Calculated properties

crystal	space group	case	method	remark	result
the gas-phase dissociative ionization e⁻ + ZnEt(SMe) → ZnEt + SMe⁺ + 2 e⁻	-	-	PBE0-D3(BJ)//ωB97X-D3(BJ)	not checked against measurements	thermochemical threshold energy at 0 K 12.36 eV
a shorted capacitor of tetragonal (P4mm) PbTiO3 (001) between Pt(001) electrodes	-	25 cation planes thick, ending in TiO2, fcc Pt strained to fit the film, abrupt single-domain model, planes counted from the interface that the polarization points away from	r2SCAN+rVV10	not checked against measurements	mean cation Bader charge in cation plane 25 2.12 e
isolated slab with 6 metal-atom layers built from bulk P42/nmc Hf$_{0.5}$Zr$_{0.5}$O$_2$ in the (001) orientation	-	indices based on a 3.6 × 3.6 × 5.2 Å unit cell, alternating Hf/Zr layers, 2 NH substituted for O per 26 Å² on each side	HSE06 on r2SCAN+rVV10 geometries	not checked against measurements; it may have no barrier to the lower form; sensitive to the arrangement of H; only metastable; the k-mesh can miss a band edge	ionisation energy (mean of both faces) 5.01 eV; electron affinity (mean of both faces) 1.36 eV; theoretical band gap (counting any surface states) 3.65 eV
wet-etch step in which aqueous H$_3$O⁺ hydrolyzes the Si-C bond of a SiF$_3$-CH(SiH$_3$)$_2$ cluster representing SiC or SiCO	-	microsolvated by 3 extra waters, 1 mol/L etchant, associative route	ωB97M-V/SMD//B3LYP-D4	this method missed its lab check; probably too high, as the hydronium must stay beside the bond	Gibbs energy of the reactant complex relative to the separated reactants (25 °C) 35.2 kJ/mol; Gibbs energy of the first transition state relative to the separated reactants (Si-O forms and 2 H transfers, 25 °C) 83.2 kJ/mol; Gibbs energy of the intermediate relative to the separated reactants (adduct, 25 °C) 73.5 kJ/mol; Gibbs energy of the second transition state relative to the separated reactants (Si-O forms, Si-C breaks and H transfer, 25 °C) 187.0 kJ/mol; Gibbs energy of the product complex relative to the separated reactants (25 °C) -21.4 kJ/mol
a-SiC:H with 42 at.% H (modeled as Si$_{40}$C$_{44}$H$_{60}$)	-	reaction Si-H + HCl → Si-Cl + H2 of one molecule with one Si-H bond, for one representative 1.48 Å bond, attacked Si with Si–H 1.48 Å and Si–C 1.85, 1.87 and 1.89 Å, leaving H bonded to 1 Si	PBE0-D3(BJ) on r2SCAN+rVV10 geometries	not checked against measurements; the glass is a bond-switching model	energy of the molecule beside the bond before it reacts (relative to the free gas and the empty glass) -0.01 eV
fcc Cu(100) under a thin melt-quenched TaN layer	-	layer of 45 atoms per nm², mean of 2 samples, 102 Å² surface cell	r2SCAN	not checked against measurements; a learned potential made the layer	fraction of reflected electrons that keep their in-plane wavevector 0.16; fraction of electrons reflected into another band 0.00
amorphous Al$_2$O$_3$ with 7.2 OH/nm²	-	reaction O-H* + Ta(NMe2)5 → O-Ta(NMe2)4* + HNMe2 (Ta(NMe2)5 = pentakis(dimethylamido)tantalum), 10 Pa gas pressure, 1.11 nm² cell	transition-state theory on optB88-vdW//r2SCAN+rVV10	r2SCAN+rVV10 missed its lab check on sticking probabilities; crowded by its periodic images; includes a rearrangement of the surface; one patch of a glass that a learned potential made; other bonds change too; the slab has a lower form	log10 of the net rate per site in s⁻¹, ignoring competing reactions (150 °C) 4.1; log10 of the net rate per site in s⁻¹, ignoring competing reactions (250 °C) 4.1; log10 of the net rate per site in s⁻¹, ignoring competing reactions (350 °C) 4.0; log10 of the net rate per site in s⁻¹, ignoring competing reactions (450 °C) 4.0
alpha-quartz silicon dioxide	P3$_2$21, trigonal	C incorporated on the Si sublattice paired with Mg incorporated on the Si sublattice, charge -2, C1 symmetry, local vibrational mode: the 3rd highest of 4, in a phonon gap	PBEsol at r2SCAN's lattice	its lab check passed, but had no case like this	harmonic wavenumber 920 cm-1
Fe/1H-NbS$_2$ monolayer with one upper-face S monovacancy (one Fe atom, no substrate)	-	-	RPBE on rev-vdW-DF2 geometries	the same calculation in r2SCAN+rVV10 missed its lab check	binding energy (at its deepest site, against the free atom, positive if bound) 3.60 eV; energy relative to the free atom (at the transition state for passing through) -1.58 eV; energy relative to an adatom on the pristine sheet (at its deepest site) 0.33 eV; energy relative to an adatom on the pristine sheet (at the transition state for passing through) 2.34 eV
[In(C$_4$H$_5$NO$_4$)(H$_2$O)$_4$]+ in aqueous media	-	capped trigonal prismatic, singlet, ligand bound by 1 amine N and 2 carboxyl O; ligand, in any protonation state: iminodiacetate	B3LYP-D4/C-PCM with no outer waters	-	shortest bond length from In to the ligand's carboxyl O 2.186 Å; longest bond length from In to the ligand's carboxyl O 2.203 Å; bond length from In to the ligand's amine N 2.328 Å; shortest bond length from In to water 2.272 Å; longest bond length from In to water 2.307 Å
anatase-type TiO$_2$ containing 1 oxygen vacancy and 1 Ti-site Zn for every 8 formula units	-	lowest in energy of the configurations sampled, Cm structure relaxed to zero stress, undistorted anatase axes a ≤ b	r2SCAN+rVV10	not checked against measurements; an anion lies between two sites, so this means little; the cell is polar, so this may be a frozen ferroelectric's response; includes local shifts around the defects	ionic polarization from formal charges 7.8 μC/cm²
fragmentation of adsorbed Ti(C2H5)I3 into TiI3 and C2H5 adspecies on Al-terminated Al3Ti(110)	-	-	harmonic transition-state theory on r2SCAN+rVV10//rev-vdW-DF2	the same calculation in rev-vdW-DF2 missed its lab check on barriers; the saddle has no imaginary mode on a rigid slab; may include the slab's own magnetism	log10 of the backward rate constant in s⁻¹ (300 °C, per site at unit coverages) 10.2
amorphous InGaZnO_x (In/Ga/Zn molar ratio 2/2/1)	-	O atom (bonded to 1 In and 2 Ga at 1.87 to 2.33 Å), quenched sample no. 3, free of defects	r2SCAN with semicore states	such values missed their lab check; a learned potential made the glass	quadrupole coupling C_Q of ¹⁷O 3.79 MHz
the gas-phase reaction RuO4 + HOSiH2OSiH2OH → RuO3(OSiH2OSiH2OH)(OH)	-	second reactant: a molecular model of a pair of neighbouring silanols; surface modeled: silica	PBE0-D3(BJ)//ωB97X-D3(BJ)	not checked against measurements; a proton relay through the neighboring OH wasn't searched, and can be far lower	activation enthalpy at 298 K (from separated reactants, singlet path) 103.5 kJ/mol
NH$_2$/NH$_3$-terminated AlN(0001), with NH$_2$ on 3/4 and NH$_3$ on 1/4 of the topmost Al atoms	-	reaction N-H* + Hf(MeCp)2Me2 → N-Hf(MeCp)Me2* + MeCpH (Hf(MeCp)2Me2 = dimethylbis(methylcyclopentadienyl)hafnium), 1.00 nm² supercell	rev-vdW-DF2//r2SCAN+rVV10	not checked against measurements; the polar slab has an unscreened field	reaction energy (from the separated reactants to the adsorbed products) -0.16 eV; reaction energy (from the separated reactants to the separated products) 0.28 eV; desorption energy of the gaseous product 0.45 eV
amorphous InGaZnO4 (cooled at 270 K/ps)	-	O atom (bonded to 3 In and 1 Ga; 2.78 Å from the defect) at interstitial H (charge -1; as H on metal; nearest metals Zn at 1.7 Å, In at 1.9 Å, Zn at 2.6 Å, Ga at 2.8 Å and Ga at 3.0 Å)	r2SCAN	such values missed their lab check; a learned potential made the glass; usually not the lowest form at this charge	quadrupole coupling C_Q of ¹⁷O -2.87 MHz; field-gradient asymmetry η 0.43